First-principles data

Task: estimate the r2SCAN meta-GGA result for the Ca₅Pd₂In(101) surface in #140 (outermost layer half a plane of Ca, subsurface Ca and Pd).
Answer: mean of the two principal surface stresses (tension positive) 0.4 N/m

Task: estimate the r2SCAN meta-GGA result for the Ca₅Au₂(110) surface in #15 (outermost layer Ca, subsurface Au).
Answer: mean of the two principal surface stresses (tension positive) 0.4 N/m

Task: estimate the r2SCAN+rVV10 result for the zinc phosphorus triselenide(101̄1) surface in #148 (outermost layer Se, subsurface Zn).
Answer: mean of the two principal surface stresses (tension positive) 0.4 N/m

Task: estimate the r2SCAN meta-GGA result for the (101) surface of Mn4Co5Ga in P4/mmm (ending in MnCo over MnCo and CoGa).
Answer: mean of the two principal surface stresses (tension positive) 1.6 N/m

Task: estimate the r2SCAN meta-GGA result for the ω-phase FeCu₂Al₇(101) surface (outermost layer CuAl, subsurface Al).
Answer: mean of the two principal surface stresses (tension positive) -0.2 N/m

Q: What does r2SCAN+rVV10 give for the tantalum nickel sulfide(021) surface in #63 (outermost layer S, subsurface S, Ta, Ni and S)?
A: The mean of the two principal surface stresses (tension positive) is 0.4 N/m.

Q: What does r2SCAN meta-GGA give for the cubic calcium titanate(210) surface in #221 (outermost layer half a plane of CaO, subsurface TiO₂)?
A: The mean of the two principal surface stresses (tension positive) is 1.4 N/m.

Q: What does r2SCAN meta-GGA give for the (110) surface of Cd4OS3 in Pmn21 (ending in CdO over Cd)?
A: The mean of the two principal surface stresses (tension positive) is -0.3 N/m.

Q: What does r2SCAN+rVV10 give for the TlSe-type In₀.₅Ga₀.₅Te(100) surface in #140 (outermost layer Te, subsurface InGa)?
A: The mean of the two principal surface stresses (tension positive) is 0.3 N/m.

Task: estimate the r2SCAN meta-GGA result for the In₂GeS₄(110) surface in #12 (outermost layer half a plane of Ge, subsurface S).
Answer: mean of the two principal surface stresses (tension positive) -0.1 N/m

Task: estimate the r2SCAN+rVV10 result for the (100) surface of C10H4O4Pb in P-1 (ending in PbO (out of PbCO3) over half a plane of H, C, O, CO2 (out of PbCO3) and 2 C).
Answer: mean of the two principal surface stresses (tension positive) 0.1 N/m

Task: estimate the r2SCAN+rVV10 result for the SbS₂(110) surface in #12 (outermost layer Sb, subsurface SbS).
Answer: mean of the two principal surface stresses (tension positive) 0.2 N/m

Task: estimate the r2SCAN meta-GGA result for the Rh₃Si₄(100) surface in #62 (outermost layer Rh, subsurface Si).
Answer: mean of the two principal surface stresses (tension positive) 3.5 N/m

Task: estimate the r2SCAN meta-GGA result for the Ti₆In₂O(100) surface in #12 (outermost layer TiIn, subsurface 2 Ti).
Answer: mean of the two principal surface stresses (tension positive) 1.1 N/m

Task: estimate the r2SCAN meta-GGA result for the B20 rhodium silicide(210) surface (outermost layer Si, subsurface Si).
Answer: mean of the two principal surface stresses (tension positive) 1.9 N/m

Q: What does r2SCAN meta-GGA give for the 1:2 ordered perovskite barium calcium niobate(0001) surface (outermost layer half a plane of Ca, subsurface Ba)?
A: The mean of the two principal surface stresses (tension positive) is 0.2 N/m.

Task: estimate the r2SCAN meta-GGA result for the Ba₆In₅N(0001) surface in #167 (outermost layer half a plane of In, subsurface 3 Ba).
Answer: mean of the two principal surface stresses (tension positive) 0.1 N/m

Q: What does r2SCAN meta-GGA give for the HfRh₄Al₃(0001) surface in #166 (outermost layer half a plane of Hf, subsurface Rh)?
A: The mean of the two principal surface stresses (tension positive) is 3.0 N/m.

Task: estimate the r2SCAN meta-GGA result for the Y₂MgSi₂(100) surface in #127 (outermost layer half a plane of Mg, subsurface Si).
Answer: mean of the two principal surface stresses (tension positive) 0.7 N/m

Q: What does r2SCAN meta-GGA give for the AgCuGeSe₃(010) surface in #9 (outermost layer 2 Se, subsurface CuGe)?
A: The mean of the two principal surface stresses (tension positive) is 1.0 N/m.

Q: What does r2SCAN meta-GGA give for the Y₂ZrS₅(001) surface in #62 (outermost layer S, subsurface 3 S)?
A: The mean of the two principal surface stresses (tension positive) is 2.3 N/m.

Q: What does r2SCAN meta-GGA give for the LiFe₆Ge₄(101̄1) surface in #166 (outermost layer half a plane of Li, subsurface FeGe)?
A: The mean of the two principal surface stresses (tension positive) is 1.8 N/m.

Q: What does r2SCAN meta-GGA give for the (110) surface of Na14LiBa14N6 in Fm-3m (ending in half a plane of Na over 2 Ba, half a plane of Na, 2 Ba, half a plane of Na and 2 N)?
A: The mean of the two principal surface stresses (tension positive) is 0.1 N/m.

Q: What does r2SCAN meta-GGA give for the (100) surface of Y3Ga9Al2 in Immm (ending in Y3Ga9Al2 over Y3Ga9Al2)?
A: The mean of the two principal surface stresses (tension positive) is 2.8 N/m.

Task: estimate the r2SCAN+rVV10 result for the ordered LaAs₀.₂₅P₀.₇₅(201) surface in #65 (outermost layer La₄AsP₃, subsurface La₄AsP₃).
Answer: mean of the two principal surface stresses (tension positive) 1.1 N/m

Task: estimate the r2SCAN meta-GGA result for the Ge₅Se₆(131) surface in #12 (outermost layer Ge₅Se₆, subsurface Ge₅Se₆).
Answer: mean of the two principal surface stresses (tension positive) -0.2 N/m

Q: What does r2SCAN meta-GGA give for the (10-10) surface of Co2Ga2Ge in P-3m1 (ending in half a plane of Ge over CoGa)?
A: The mean of the two principal surface stresses (tension positive) is 1.6 N/m.

Q: What does r2SCAN meta-GGA give for the CaCuO₂(001) surface in #123 (outermost layer half a plane of Ca, subsurface CuO₂) (remark: The ionisation energy lies outside the usual range, so it may be wrong)?
A: The mean of the two principal surface stresses (tension positive) is -1.0 N/m.

Q: What does r2SCAN meta-GGA give for the Mn₃B₄(001) surface in #71 (outermost layer Mn, subsurface B)?
A: The mean of the two principal surface stresses (tension positive) is 0.3 N/m.

Q: What does r2SCAN meta-GGA give for the (010) surface of Sr2CeO4 in Pbam (ending in O over Sr)?
A: The mean of the two principal surface stresses (tension positive) is -0.8 N/m.

Q: What does r2SCAN meta-GGA give for the (021) surface of LaGe in Cmcm (ending in La over Ge)?
A: The mean of the two principal surface stresses (tension positive) is 1.8 N/m.

Task: estimate the r2SCAN meta-GGA result for the PrPt(001) surface in #63 (outermost layer PrPt, subsurface PrPt).
Answer: mean of the two principal surface stresses (tension positive) 1.2 N/m